When the Y₄Mg₂C (110) surface (Cmmm) (top layer a half layer of Mg, then Y) is calculated with r²SCAN, the avg. surface energy γ_s is 1.12 J/m² and the average isotropic surface stress (positive = tensile) is 0.8 N/m.

When the SrCaZnSb₂ (010) surface (Cmc2₁) (top layer Sr, then Sb) is calculated with r2SCAN+rVV10, the outward relaxation of surface Sr atoms relative to the slab center is -0.23 Å.